Calculated properties

| Compound | System | Method | Remark | In 1s BE shift (initial state only) vs. mean In BE of the defect-free film [eV] | In 1s BE shift (initial state only, same atom, defective minus pristine) [eV] |
|---|---|---|---|---|---|
| amorphous form of InGaZnO4 | In atom (bonded to 5 O; to 6 O without the defect; 2.45 Å from the defect) at an O vacancy holding one H (charge +1; as H on metal; the missing O was bonded to 1 In, 1 Ga and 1 Zn; nearest metals Zn at 2.0 Å, Ga at 2.0 Å, In at 2.5 Å, Ga at 2.7 Å and Ga at 3.1 Å) | r²SCAN | not checked against measurements; a learned potential made the glass; without the cell's charged background, about 0.2 eV higher per unit of positive charge; with the core hole its sign may differ | 0.45 | 0.41 |